Simulation summary

DFT (PBEsol) run on L12 Ni3Fe, (311)-oriented surface, film thickness 4.2 Å finished: computed band-gap energy = 0.0 eV
PBE0 run on monoclinic Br2 Ca1 H2 O2 Pb1 [#8], N_O center (3-fold site), substituted fraction x = 1/8 (remark: doubtful) finished: computed largest energy gap near the Fermi level = 2.837 eV
hybrid DFT (HSE06) run on orthorhombic Al2 Fe3 [#43], (010)-oriented surface, film thickness 9.2 Å finished: magnetic moment = 1.6 μB per atom
DFT (r2SCAN) run on La2Ir4InGa3 [P-4m2] finished: a-axis length = 4.327 angstrom, c lattice constant = 10.49 angstrom
DFT (r2SCAN) run on SiGe [Pnnm] finished: computed band-gap energy = 0.7 eV; vs measured: Si0.5Ge0.5 (alloy, amorphous): optical gap 1.45 eV (film, hydrogenated a-Si,Ge:H, about 50 at.% Ge, glow discharge, Tauc plot)
DFT (PBEsol) run on Cr2FeAl [F-43m], (110) surface, 4.0 Å film (remark: doubtful) finished: density of states within about 0.2 eV of the Fermi energy = 0.938 states/eV per atom, DOS spin polarization near EF = -14.35 %, largest single-site spin moment (m_max) = 2.086 μB
DFT-LDA run on trigonal As3 In6 P2 Sb1 [#156], Sn_P center (site 1 of 2), substituted fraction x = 1/6 (remark: doubtful: it includes the strain energy of another functional's geometry) finished: energy of substitution = 0.4 eV
HISS run on trigonal As2 S6 Sn3 [#147], (10-11)-oriented surface, film thickness 13.2 Å finished: ionization potential (IP) = 5.3 eV
MACE-MPA-0 (machine-learned potential) run on orthorhombic Al8 Co2 Fe1 [#71], (001)-oriented surface, film thickness 10.6 Å (remark: not the ground state) finished: surface energy σ = 1.7 J/m2
PET-OMAD-S (machine-learned potential) run on AuAlS2 [P2/c] finished: formation energy per atom = -0.7 eV atom⁻¹
DFT (r2SCAN) run on tetragonal As2 Ni4 Y1 [#136], (001)-oriented surface, film thickness 5.6 Å finished: mean nearest-neighbour distance = 2.385 angstrom, geometric slab thickness excluding atomic radii = 4.014 angstrom, minimum interatomic distance = 2.273 angstrom
DFT (r2SCAN) run on orthorhombic Ag2 Cu1 [#69], (110)-oriented surface, film thickness 7.6 Å finished: density of states within about 0.2 eV of the Fermi energy = 0.283 states/eV per atom
DFT (r2SCAN) run on tetragonal Mg1 Pd12 Sc3 [#123], neutral Va_Pd center (site 2 of 5), 32-atom supercell, elemental reference states finished: ΔEf = 1.5 eV
optB86b-vdW run on monoclinic K2 Se4 Sr1 Th1 [#10], La_Th center, substituted fraction x = 1/4 (remark: doubtful: it includes the strain energy of another functional's geometry) finished: energy of substitution = 1.1 eV
SOGGA11 run on cubic Ba1 F6 Rb1 Rh1 [#216] finished: formation energy per atom = -2.5 eV atom⁻¹
DFT (PBEsol) run on hexagonal Cd3 Pd1 [#194] finished: density of states within about 0.4 eV of the Fermi energy = 0.363 states/eV per atom
DFT (PBEsol) run on La2MnCo3As4 [P-4m2], P substituting for As (site 2 of 3), 1 in 16 (remark: not the ground state) finished: density of states within about 0.4 eV of the Fermi energy = 0.681 states/eV per atom, DOS spin polarization near EF = 0.04 %, total spin magnetic moment of the cell = 11.72 μB, largest single-site spin moment (m_max) = 2.913 μB
DFT (PBEsol) run on tetragonal Nb1 Ru5 Si4 [#123], (110)-oriented surface, film thickness 6.2 Å finished: surface energy σ = 2.2 J/m2
r2SCAN+D3(BJ)-ATM+SOC run on orthorhombic Al3 As2 Ga3 Sb4 [#21] (remark: doubtful: it includes the strain energy of another functional's geometry) finished: formation energy per atom = 0.1 eV atom⁻¹
hybrid DFT (HSE06) run on Ni3CuAl4 [Pmmm], Ge substituting for Al (next to 8 Ni), 1 in 16 finished: density of states within about 0.4 eV of the Fermi energy = 0.242 states/eV per atom
r2SCAN+rVV10 run on triclinic Ge8 Se7 Sn1 [#1], pair in the close arrangement finished: shortest Sn···Sn pair distance d_min = 3.084 angstrom
DFT (r2SCAN) run on orthorhombic Au2 Mg3 Zn2 [#65] finished: a-axis length = 4.065 angstrom, unit cell dimension b = 19.09 angstrom, c lattice constant = 3.085 angstrom
DFT (r2SCAN) run on tetragonal Mn1 Rb1 Se2 [#119], neutral Va_Rb center, 36-atom supercell, elemental reference states finished: ΔEf = 2.9 eV
PET-OMAD-S (machine-learned potential) run on tetragonal Ga2 Rh1 Sc3 [#123] finished: Hill shear modulus = 35.28 GPa, E_VRH = 94.31 GPa, elastic stiffness coefficient c11 = 116.3 GPa, elastic stiffness coefficient c12 = 98.06 GPa, elastic stiffness coefficient c13 = 81.06 GPa, elastic stiffness coefficient c33 = 115.2 GPa
TASK run on Al2O3 [P21/c], (001) surface, 10.1 Å film finished: E_vac − E_CBM = 3.0 eV; vs measured: Al2O3 (amorphous): electron affinity 3 eV
DFT (PBEsol) run on tetragonal Hf4 Ti1 Zn5 [#123] finished: Hill shear modulus = 53.45 GPa, E_VRH = 140.6 GPa, elastic stiffness coefficient c11 = 161.3 GPa, elastic stiffness coefficient c12 = 108.8 GPa, elastic stiffness coefficient c13 = 111.6 GPa, elastic stiffness coefficient c33 = 157.8 GPa
hybrid DFT (HSE06) run on Mg2MnSe3 [Imm2] (remark: not the ground state) finished: formation energy per atom = -1.3 eV atom⁻¹
DFT (PBEsol) run on CeOsSi3 [I4mm], (100) surface, 10.4 Å film finished: surface energy σ = 1.7 J/m2
DFT (PBEsol) run on orthorhombic Si3 Ti2 [#69], neutral Va_Si center (site 1 of 2), 30-atom simulation cell finished: density of states within about 0.4 eV of the Fermi energy = 0.506 states/eV per atom
SCAN+rVV10 run on PtSSe [Cm], sheet, 1 layer (remark: doubtful) finished: E_vac − E_CBM = 4.8 eV
DFT (PBEsol) run on monoclinic Mn2 Ti1 V6 [#12] finished: volume = 13 Å³/atom
DFT (PBEsol) run on tetragonal Rh2 Si2 Yb1 [#139], Fe_Rh center, substituted fraction x = 1/10 finished: energy of substitution = 1.1 eV